Computed values

- glassy SiO2, one N2 molecule, at one cell's bottleneck, in a ring of 7 Si and 7 O atoms, centred 2.23 Å from the nearest atom of the undisturbed glass, closest contact N to O 2.54 Å: transition-state theory on r²SCAN+rVV10 (remark: not checked against measurements; a learned potential made the glass; uncertain by an order of magnitude or more) log10 P at 25 °C for that cell (dilute-gas permeability P in mol/(m·s·Pa)) -29.5, log10 P at 200 °C for that cell (dilute-gas permeability P in mol/(m·s·Pa)) -24.2, log10 P at 400 °C for that cell (dilute-gas permeability P in mol/(m·s·Pa)) -21.5, log10 P at 900 °C for that cell (dilute-gas permeability P in mol/(m·s·Pa)) -18.6
- methylated silica glass (SiCOH) with three Si atoms for every two methyl groups (simulation cell Si27C18O45H54), one Xe atom: transition-state theory on rev-vdW-DF2 on r²SCAN+rVV10 geometries (remark: not checked against measurements; the glass is a bond-switching model; uncertain by an order of magnitude or more; a real film may be far more permeable; in some cells the top is approximate, as no saddle converged, or one of the path's saddles is unconfirmed, so the barrier may be too low, or a lower path may be missing) decadic logarithm of the gas permeability coefficient in mol/(m s Pa), low-concentration limit, 25 °C, median of 5 model cells -23.1, decadic logarithm of the gas permeability coefficient in mol/(m s Pa), low-concentration limit, 200 °C, median of 5 model cells -19.7, decadic logarithm of the gas permeability coefficient in mol/(m s Pa), low-concentration limit, 400 °C, median of 5 model cells -18.0
- H-containing amorphous SiOCN (11 at.% H, simulated as Si40O40N18C10H14), one Kr atom, at one cell's bottleneck, in a ring of 9 Si, 2 C, 4 N and 3 O atoms, centred 1.82 Å from the nearest atom of the undisturbed glass, closest contact Kr to H 2.44 Å: transition-state theory on r²SCAN+rVV10 (remark: not checked against measurements; the glass is a bond-switching model; may hold only below about 10^4 Pa; uncertain by an order of magnitude or more; a real film may be far more permeable) log10 P at 25 °C for that cell (dilute-gas permeability P in mol/(m·s·Pa)) -43.8